{"compound": "CuRhF5", "space_group": "C2/c", "method": "r2SCAN+rVV10", "bulk-to-shear modulus ratio": 2.06, "speed of longitudinal sound waves [km/s]": 3.45, "transverse speed of sound [km/s]": 1.87, "average sound speed v_avg [km/s]": 2.09, "T_Debye [K]": 269, "minimum lattice contribution to the thermal conductivity [W m⁻¹ K⁻¹]": 0.75}
{"compound": "Y2Al2Ge3", "space_group": "C2/m", "method": "r2SCAN", "remark": "metallic, and in good metals electrons carry most of the heat", "bulk-to-shear modulus ratio": 2.13, "speed of longitudinal sound waves [km/s]": 4.97, "transverse speed of sound [km/s]": 2.67, "average sound speed v_avg [km/s]": 2.98, "T_Debye [K]": 320, "minimum lattice contribution to the thermal conductivity [W m⁻¹ K⁻¹]": 0.75}
{"compound": "La2CoIr3P4", "space_group": "P-4m2", "method": "r2SCAN", "remark": "metallic, and in good metals electrons carry most of the heat", "bulk-to-shear modulus ratio": 2.11, "speed of longitudinal sound waves [km/s]": 5.14, "transverse speed of sound [km/s]": 2.77, "average sound speed v_avg [km/s]": 3.09, "T_Debye [K]": 359, "minimum lattice contribution to the thermal conductivity [W m⁻¹ K⁻¹]": 0.91}
{"compound": "Cu6ZnGa2", "space_group": "C2/m", "method": "r2SCAN", "remark": "metallic, and in good metals electrons carry most of the heat", "bulk-to-shear modulus ratio": 3.61, "speed of longitudinal sound waves [km/s]": 4.70, "transverse speed of sound [km/s]": 2.12, "average sound speed v_avg [km/s]": 2.39, "T_Debye [K]": 307, "minimum lattice contribution to the thermal conductivity [W m⁻¹ K⁻¹]": 0.93}
{"compound": "C20H31N8O11V3Zn2", "space_group": "P1", "method": "r2SCAN+rVV10", "bulk-to-shear modulus ratio": 2.29, "speed of longitudinal sound waves [km/s]": 3.99, "transverse speed of sound [km/s]": 2.10, "average sound speed v_avg [km/s]": 2.35, "T_Debye [K]": 331, "minimum lattice contribution to the thermal conductivity [W m⁻¹ K⁻¹]": 1.0}
{"compound": "Rb3NiO2", "space_group": "P42/mnm", "method": "r2SCAN+rVV10", "bulk-to-shear modulus ratio": 2.59, "speed of longitudinal sound waves [km/s]": 3.48, "transverse speed of sound [km/s]": 1.76, "average sound speed v_avg [km/s]": 1.97, "T_Debye [K]": 205, "minimum lattice contribution to the thermal conductivity [W m⁻¹ K⁻¹]": 0.48}
{"compound": "Sc2Te3", "space_group": "Immm", "method": "r2SCAN+rVV10", "bulk-to-shear modulus ratio": 1.40, "speed of longitudinal sound waves [km/s]": 3.83, "transverse speed of sound [km/s]": 2.32, "average sound speed v_avg [km/s]": 2.56, "T_Debye [K]": 245, "minimum lattice contribution to the thermal conductivity [W m⁻¹ K⁻¹]": 0.49}
{"compound": "LaMg5Zn2", "space_group": "Immm", "method": "r2SCAN", "remark": "metallic, and in good metals electrons carry most of the heat", "bulk-to-shear modulus ratio": 1.80, "speed of longitudinal sound waves [km/s]": 4.81, "transverse speed of sound [km/s]": 2.72, "average sound speed v_avg [km/s]": 3.02, "T_Debye [K]": 317, "minimum lattice contribution to the thermal conductivity [W m⁻¹ K⁻¹]": 0.71}
{"compound": "Fe2TiO4", "space_group": "C2/c", "method": "r2SCAN+U", "bulk-to-shear modulus ratio": 3.13, "speed of longitudinal sound waves [km/s]": 6.95, "transverse speed of sound [km/s]": 3.29, "average sound speed v_avg [km/s]": 3.70, "T_Debye [K]": 493, "minimum lattice contribution to the thermal conductivity [W m⁻¹ K⁻¹]": 1.5, "experiment": "Fe2TiO4 (spinel, Fd-3m): longitudinal speed of sound 5.68 km/s (polycrystal), transverse speed of sound 2.33 km/s (polycrystal)"}
{"compound": "HgCd2Se3", "space_group": "Cc", "method": "r2SCAN+rVV10", "bulk-to-shear modulus ratio": 3.90, "speed of longitudinal sound waves [km/s]": 3.36, "transverse speed of sound [km/s]": 1.47, "average sound speed v_avg [km/s]": 1.66, "T_Debye [K]": 161, "minimum lattice contribution to the thermal conductivity [W m⁻¹ K⁻¹]": 0.37}
{"compound": "RbNaSe", "space_group": "P4/nmm", "method": "r2SCAN+rVV10", "bulk-to-shear modulus ratio": 2.00, "speed of longitudinal sound waves [km/s]": 3.34, "transverse speed of sound [km/s]": 1.83, "average sound speed v_avg [km/s]": 2.04, "T_Debye [K]": 195, "minimum lattice contribution to the thermal conductivity [W m⁻¹ K⁻¹]": 0.40}
{"compound": "MoRh2Pt", "space_group": "Amm2", "method": "r2SCAN", "remark": "metallic, and in good metals electrons carry most of the heat", "bulk-to-shear modulus ratio": 2.52, "speed of longitudinal sound waves [km/s]": 5.59, "transverse speed of sound [km/s]": 2.85, "average sound speed v_avg [km/s]": 3.19, "T_Debye [K]": 390, "minimum lattice contribution to the thermal conductivity [W m⁻¹ K⁻¹]": 1.1}
{"compound": "LaIr2O6", "space_group": "P-31m", "method": "r2SCAN", "bulk-to-shear modulus ratio": 3.49, "speed of longitudinal sound waves [km/s]": 4.99, "transverse speed of sound [km/s]": 2.27, "average sound speed v_avg [km/s]": 2.56, "T_Debye [K]": 319, "minimum lattice contribution to the thermal conductivity [W m⁻¹ K⁻¹]": 0.93}
{"compound": "LaCu4In", "space_group": "F-43m", "method": "r2SCAN", "bulk-to-shear modulus ratio": 2.50, "speed of longitudinal sound waves [km/s]": 4.27, "transverse speed of sound [km/s]": 2.18, "average sound speed v_avg [km/s]": 2.44, "T_Debye [K]": 285, "minimum lattice contribution to the thermal conductivity [W m⁻¹ K⁻¹]": 0.74}
{"compound": "CaRh3Cu2", "space_group": "P6/mmm", "method": "r2SCAN", "remark": "metallic, and in good metals electrons carry most of the heat", "bulk-to-shear modulus ratio": 2.36, "speed of longitudinal sound waves [km/s]": 5.25, "transverse speed of sound [km/s]": 2.74, "average sound speed v_avg [km/s]": 3.06, "T_Debye [K]": 361, "minimum lattice contribution to the thermal conductivity [W m⁻¹ K⁻¹]": 0.94}
{"compound": "Ba2HfF8", "space_group": "Cm", "method": "r2SCAN", "bulk-to-shear modulus ratio": 1.99, "speed of longitudinal sound waves [km/s]": 3.90, "transverse speed of sound [km/s]": 2.14, "average sound speed v_avg [km/s]": 2.39, "T_Debye [K]": 286, "minimum lattice contribution to the thermal conductivity [W m⁻¹ K⁻¹]": 0.73}
{"compound": "NiCu4Au3", "space_group": "I4/mmm", "method": "r2SCAN", "remark": "metallic, and in good metals electrons carry most of the heat", "bulk-to-shear modulus ratio": 3.34, "speed of longitudinal sound waves [km/s]": 4.11, "transverse speed of sound [km/s]": 1.90, "average sound speed v_avg [km/s]": 2.14, "T_Debye [K]": 267, "minimum lattice contribution to the thermal conductivity [W m⁻¹ K⁻¹]": 0.77}
{"compound": "RhIr", "space_group": "C2/m", "method": "r2SCAN", "remark": "metallic, and in good metals electrons carry most of the heat", "bulk-to-shear modulus ratio": 1.63, "speed of longitudinal sound waves [km/s]": 5.85, "transverse speed of sound [km/s]": 3.40, "average sound speed v_avg [km/s]": 3.77, "T_Debye [K]": 466, "minimum lattice contribution to the thermal conductivity [W m⁻¹ K⁻¹]": 1.2}
{"compound": "VF4", "space_group": "Pmna", "method": "r2SCAN+U+rVV10", "bulk-to-shear modulus ratio": 1.36, "speed of longitudinal sound waves [km/s]": 4.11, "transverse speed of sound [km/s]": 2.51, "average sound speed v_avg [km/s]": 2.77, "T_Debye [K]": 359, "minimum lattice contribution to the thermal conductivity [W m⁻¹ K⁻¹]": 0.96}
{"compound": "Sc3Zr3NiTe2", "space_group": "P-62m", "method": "r2SCAN", "remark": "metallic, and in good metals electrons carry most of the heat", "bulk-to-shear modulus ratio": 1.62, "speed of longitudinal sound waves [km/s]": 5.39, "transverse speed of sound [km/s]": 3.14, "average sound speed v_avg [km/s]": 3.48, "T_Debye [K]": 375, "minimum lattice contribution to the thermal conductivity [W m⁻¹ K⁻¹]": 0.85}
{"compound": "KFeAlH6", "space_group": "P312", "method": "r2SCAN", "bulk-to-shear modulus ratio": 1.91, "speed of longitudinal sound waves [km/s]": 5.99, "transverse speed of sound [km/s]": 3.32, "average sound speed v_avg [km/s]": 3.70, "T_Debye [K]": 505, "minimum lattice contribution to the thermal conductivity [W m⁻¹ K⁻¹]": 1.5}
{"compound": "AgC3O5N5", "space_group": "P21/c", "method": "r2SCAN", "bulk-to-shear modulus ratio": 1.84, "speed of longitudinal sound waves [km/s]": 2.79, "transverse speed of sound [km/s]": 1.56, "average sound speed v_avg [km/s]": 1.74, "T_Debye [K]": 222, "minimum lattice contribution to the thermal conductivity [W m⁻¹ K⁻¹]": 0.60}
{"compound": "La2Ni3CuSi4", "space_group": "P-4m2", "method": "r2SCAN", "remark": "metallic, and in good metals electrons carry most of the heat", "bulk-to-shear modulus ratio": 1.80, "speed of longitudinal sound waves [km/s]": 5.87, "transverse speed of sound [km/s]": 3.32, "average sound speed v_avg [km/s]": 3.69, "T_Debye [K]": 433, "minimum lattice contribution to the thermal conductivity [W m⁻¹ K⁻¹]": 1.1}
{"compound": "Ba2MgS3", "space_group": "Pnma", "method": "r2SCAN+rVV10", "bulk-to-shear modulus ratio": 1.77, "speed of longitudinal sound waves [km/s]": 4.58, "transverse speed of sound [km/s]": 2.60, "average sound speed v_avg [km/s]": 2.89, "T_Debye [K]": 285, "minimum lattice contribution to the thermal conductivity [W m⁻¹ K⁻¹]": 0.60}
{"compound": "Y4Ru2Cu", "space_group": "R-3m", "method": "r2SCAN", "remark": "metallic, and in good metals electrons carry most of the heat", "bulk-to-shear modulus ratio": 2.74, "speed of longitudinal sound waves [km/s]": 4.39, "transverse speed of sound [km/s]": 2.17, "average sound speed v_avg [km/s]": 2.44, "T_Debye [K]": 258, "minimum lattice contribution to the thermal conductivity [W m⁻¹ K⁻¹]": 0.61}
{"compound": "Zr2TaC3", "space_group": "Pnma", "method": "r2SCAN", "remark": "metallic, and in good metals electrons carry most of the heat", "bulk-to-shear modulus ratio": 1.32, "speed of longitudinal sound waves [km/s]": 7.71, "transverse speed of sound [km/s]": 4.73, "average sound speed v_avg [km/s]": 5.22, "T_Debye [K]": 673, "minimum lattice contribution to the thermal conductivity [W m⁻¹ K⁻¹]": 1.8}
{"compound": "Y5PtIn4", "space_group": "P4/mmm", "method": "r2SCAN", "remark": "metallic, and in good metals electrons carry most of the heat", "bulk-to-shear modulus ratio": 2.39, "speed of longitudinal sound waves [km/s]": 3.86, "transverse speed of sound [km/s]": 2.00, "average sound speed v_avg [km/s]": 2.24, "T_Debye [K]": 226, "minimum lattice contribution to the thermal conductivity [W m⁻¹ K⁻¹]": 0.51}
{"compound": "Y2Nb2GeSi", "space_group": "P4mm", "method": "r2SCAN", "remark": "metallic, and in good metals electrons carry most of the heat", "bulk-to-shear modulus ratio": 1.92, "speed of longitudinal sound waves [km/s]": 5.44, "transverse speed of sound [km/s]": 3.02, "average sound speed v_avg [km/s]": 3.36, "T_Debye [K]": 362, "minimum lattice contribution to the thermal conductivity [W m⁻¹ K⁻¹]": 0.84}
{"compound": "La4GaGe3", "space_group": "Pmm2", "method": "r2SCAN", "remark": "metallic, and in good metals electrons carry most of the heat", "bulk-to-shear modulus ratio": 1.58, "speed of longitudinal sound waves [km/s]": 4.29, "transverse speed of sound [km/s]": 2.51, "average sound speed v_avg [km/s]": 2.79, "T_Debye [K]": 276, "minimum lattice contribution to the thermal conductivity [W m⁻¹ K⁻¹]": 0.57}
{"compound": "FeCoPd2P2", "space_group": "P-4m2", "method": "r2SCAN", "remark": "metallic, and in good metals electrons carry most of the heat", "bulk-to-shear modulus ratio": 2.97, "speed of longitudinal sound waves [km/s]": 5.69, "transverse speed of sound [km/s]": 2.74, "average sound speed v_avg [km/s]": 3.08, "T_Debye [K]": 395, "minimum lattice contribution to the thermal conductivity [W m⁻¹ K⁻¹]": 1.2}
{"compound": "HfCoNiGa", "space_group": "F-43m", "method": "r2SCAN", "remark": "metallic, and in good metals electrons carry most of the heat", "bulk-to-shear modulus ratio": 2.03, "speed of longitudinal sound waves [km/s]": 5.07, "transverse speed of sound [km/s]": 2.76, "average sound speed v_avg [km/s]": 3.08, "T_Debye [K]": 383, "minimum lattice contribution to the thermal conductivity [W m⁻¹ K⁻¹]": 1.0}
{"compound": "LaPd3O4", "space_group": "Pm-3n", "method": "r2SCAN", "remark": "metallic, and in good metals electrons carry most of the heat", "bulk-to-shear modulus ratio": 4.01, "speed of longitudinal sound waves [km/s]": 5.37, "transverse speed of sound [km/s]": 2.33, "average sound speed v_avg [km/s]": 2.63, "T_Debye [K]": 333, "minimum lattice contribution to the thermal conductivity [W m⁻¹ K⁻¹]": 1.0}